DFT results

hexagonal Hf$_{9}$Mo$_{4}$Ge in #194 by r2SCAN meta-GGA -> calculated band gap 0.00 eV
K2Ba2Te3 in P213 by HSE06 hybrid DFT -> calculated band gap 3.36 eV
tetragonal Hf$_{2}$GeSiO$_{8}$ in #82, Ne in an interstitial position (Ne$_{\mathrm{i}}$) by r2SCAN, against HSE06's band edges -> defect's acceptor level, above the valence-band top 5.23 eV, defect's deepest level, from the nearer band edge 1.23 eV
orthorhombic V$_{2}$GaB$_{2}$ in #65 by GGA-PBEsol -> density 6.45 g/cm³, energy above competing phases 158 meV/atom, states at Fermi level 0.81 per eV per atom
hexagonal La$_{3}$SnN in #194 by r2SCAN meta-GGA -> density 6.75 g/cm³, cohesive energy 5.08 eV/atom, states at Fermi level 0.551 per eV per atom
InAlO3 in Pnma by r2SCAN meta-GGA -> shear modulus 74 GPa, Young's modulus 192 GPa
monoclinic La$_{15}$TcO$_{15}$Se$_{4}$S$_{8}$F in #6 by r2SCAN meta-GGA -> density 5.58 g/cm³, energy above competing phases 106 meV/atom, cohesive energy 6.22 eV/atom
Cu34Ga11Al6 in R3m, (11-20) surface by RPBE (remark: relaxed again to a volume 9% larger than its try's) -> adsorption energy of O by RPBE -0.06 eV, adsorption energy of CO by RPBE -0.87 eV, adsorption energy of O less that of CO by RPBE 0.81 eV
orthorhombic MoFeSi in #63 by r2SCAN+rVV10 -> largest atomic moment 1.77 μB, magnetisation 0.00 T, size of the spin polarisation at Fermi level 0.00 %, lead of parallel spins over the best other order -12 meV per magnetic atom
cubic RaPtSi in #198 by r2SCAN meta-GGA -> shear modulus 32 GPa, Young's modulus 85 GPa
orthorhombic BaGaThTiN$_{3}$ in #63 by r2SCAN meta-GGA -> bulk modulus 90 GPa
(110)-oriented tetragonal Cu$_{2}$BeSnTe$_{4}$ surface in #82 by r2SCAN+rVV10 (remark: may be polar) -> surface energy 0.56 J/m2